step MoCl₅* + Zn* → MoCl₄* + ZnCl* on Mo(110) with a preadsorbed Zn coverage of 14.3 nm⁻², slab area 1.12 × 10⁻¹⁴ cm² per cell
functional: RPBE//rev-vdW-DF2
remark: close to its periodic image, so may depend on the cell's size; the path may rise further; only an estimate, as no saddle converged
E_act vs. separately adsorbed reactants: 0.43 eV

C₂H₄ adsorbed on the (10-11) facet of Ni₂Al₃ with Al as the terminating layer
functional: detailed balance with unit sticking on optB88-vdW//rev-vdW-DF2
remark: the same calculation in rev-vdW-DF2 missed its lab check on binding energies
log10 of the rate constant for desorption in s⁻¹ at 200 °C: -1.1
log10 of the rate constant for desorption in s⁻¹ at 300 °C: 1.9
log10 of the rate constant for desorption in s⁻¹ at 400 °C: 4.1

trimethylsilylated α-cristobalite SiO₂(101) (2.4 OSiMe3/nm², 2.4 OH/nm²), recoil ejection of OH from the surface, OH launched as a whole along the outward normal, its O having 1 bond to surface Si and lying 4.38 Å below the outermost atom, 1.63 nm² surface cell, T = 0 K
functional: r2SCAN molecular dynamics
remark: not checked against measurements; the threshold for a recoil of one of its atoms alone could be quite different
energy threshold for recoil-induced ejection (E_thr): 7.21 eV
Eth(recoil)/E_removal(frozen atoms): 1.20

reaction Cu(cyclo[CH2CH2CHCHCH2CHCHCH])(hfac)* → Cu(hfac)* + cyclo[CH2CH2CHCHCH2CHCHCH]* on Al/Cu-terminated θ-CuAl2(101), hfac: hexafluoroacetylacetonate
functional: rev-vdW-DF2
copper-carbon distance in the activated complex (bond being broken): 3.91 Å
abs(ν_imag) at the TS, rigid slab: 11 cm⁻¹
q_Bader(ads) at the TS: -2.98 e
ΔZPE‡ (forward): -0.02 eV

a-InGaZnO (In:Ga:Zn = 3:2:1), O atom (bonded to 2 In and 1 Ga; 3.98 Å from the defect) at interstitial H (charge +1; as a hydroxyl; nearest metals Zn at 2.4 Å, In at 2.5 Å, Zn at 2.5 Å, Ga at 2.6 Å and Zn at 2.7 Å)
functional: HSE06 on r2SCAN geometries
remark: such values missed their lab check; a learned potential made the glass
¹⁷O NMR quadrupolar coupling parameter C_Q: 5.91 MHz

α-Al₂O₃ (0001) (hydroxylated, bridging OH: 15.3 nm⁻²), O atom (in C4H13AlNO; bonded to H and Al; accepting an H bond from O) of the adsorbed product of the step O-AlH2(NEtMe2)* + H2O → O-AlH(OH)(NEtMe2)* + H2 (earlier: AlH3(NEtMe2) binds at O-H and loses H as H2), surface concentration Γ = 0.73 nm⁻²
functional: r2SCAN ΔSCF on r2SCAN+rVV10 geometries
remark: not checked against measurements; the product may have lower forms
O 1s binding energy shift relative to O bonded to 2 H in gas-phase H₂O: -5.04 eV
O 1s initial-state shift vs. O bound to 2 H in H₂O(g): -2.49 eV
O 1s BE shift due to final-state effects, referenced to O with 2 bonded H neighbors in H₂O vapor: -2.55 eV

BiSbTe₃ (space group P2/m, #10), C-on-Bi substitution, chemically ordered alloy
functional: HSE06
remark: this method missed its lab check
highest stable defect charge state: 1 e

interstitial Ta solute atom in hydrogen-containing amorphous silicon nitride (SiN:H, 20% H), averaged over the lowest-energy site in each cell
functional: HSE06 on r2SCAN geometries
remark: not checked against measurements; the glass is a bond-switching model
(+2/+1) CTL above the VBM: 1.26 eV
(+1/0) CTL above the VBM: 2.77 eV

amorphous ternary oxide containing indium and gallium in a mole ratio of 3 to 1, O atom (bonded to 4 In; 3.31 Å from the defect) at an O vacancy (charge 0; the missing O was bonded to 4 In; nearest metals In at 1.5 Å, In at 2.2 Å, In at 2.2 Å, In at 2.5 Å and In at 3.7 Å)
functional: r2SCAN
remark: not checked against measurements; a learned potential made the glass; with the core hole its sign may differ
initial-state chemical shift of the O 1s binding energy from its mean in the defect-free film: 0.36 eV
initial-state O 1s core-level binding energy shift relative to the same atom in the defect-free structure: 0.23 eV

ordinary Si–N bond near the interface between the Si₃N₄ film and the polar surfaces of Al₀.₂₅Ga₀.₇₅N, 1.1 Å into the amorphous Si3N4 from interface 2, the N face, (000-1), of Al0.25Ga0.75N against Si3N4, total charge 0, reaction: Si-N + H2 → Si-H + H-N
functional: HISS + transition-state theory with a kT/h prefactor
remark: one path at one site in one model; the bonds that change differ from those named; not checked against measurements
decadic logarithm of the forward rate constant in 1/s, corrected for zero-point energy, at 125 °C: -17.3
decadic logarithm of the forward rate constant in 1/s, corrected for zero-point energy, at 400 °C: -4.7
zero-point-corrected log10 of the reverse reaction rate in s⁻¹ at 125 °C: -16.7
zero-point-corrected log10 of the reverse reaction rate in s⁻¹ at 400 °C: -4.4

CH adsorbate on a tetragonal WSi₂(112) slab with Si termination and a pre-existing F adlayer of 4.8 atoms nm⁻², slab area 1.24 × 10⁻¹⁴ cm² per cell
functional: RPBE//rev-vdW-DF2
remark: the same calculation in rev-vdW-DF2 missed its lab check on clean surfaces; the surface itself rearranges
adsorption energy penalty vs. the clean surface (positive = weaker binding): 0.15 eV

amorphous In-Ga-Zn oxide (In:Ga:Zn = 1:2:1), O atom (bonded to 1 In, 1 Ga and 1 Zn; 2.95 Å from the defect) at interstitial H (charge -1; as a hydroxyl; nearest metals Zn at 2.5 Å, Ga at 2.5 Å, Ga at 2.6 Å, Zn at 2.9 Å and Ga at 3.1 Å)
functional: HSE06 on r2SCAN geometries
remark: such values missed their lab check; a learned potential made the glass; it may ionize in a larger cell; metals trap two of the electrons, and in HSE06 such forms are almost never as stable as charge +1; includes a lasting rearrangement of the glass
¹⁷O NMR quadrupolar coupling parameter C_Q: -5.68 MHz

reaction Ru(CH2CHCHCH2)(PhEt)* → Ru(CH2CHCHCH2)* + PhEt* on Ru(0001) precovered with 3.8 NH per nm², 1.59 nm² cell, PhEt: ethylbenzene
functional: rev-vdW-DF2
remark: this method missed its lab check on clean surfaces' barriers; a bond is so stretched that an adsorbate may be little more than its pieces
activation energy from the adsorbed reactant: 0.27 eV

baddeleyite (zirconium dioxide), Tc-on-Zr substitution, charge +1, spin 1, about C1 symmetry, nucleus: Tc with 7 O at 1.92 to 2.17 Å, part of the defect and with the most spin
functional: DD-PBE0 on HSE06 geometries
∫(ρ↑ − ρ↓) dV over the atom's Voronoi cell: 1.587 electrons

adsorbed SiH₄ on Si-terminated Mo₃Si(110) carrying 17.7 pre-adsorbed F per nm², slab area 1.35 × 10⁻¹⁴ cm² per cell
functional: RPBE//rev-vdW-DF2
remark: the same calculation in rev-vdW-DF2 missed its lab check on clean surfaces; the surface itself rearranges; it may split as it lands
adsorption energy ΔE_ads (exothermic negative): 0.08 eV

Fe_5 cluster on monolayer MoTe₂, lowest-energy isomer identified, without surface reaction
functional: r2SCAN+rVV10
remark: this method missed its lab check; an atom lies within the surface; includes the cost of raising sunken adatoms to the surface
energy per atom to break the cluster up completely into isolated adatoms on the surface: -0.76 eV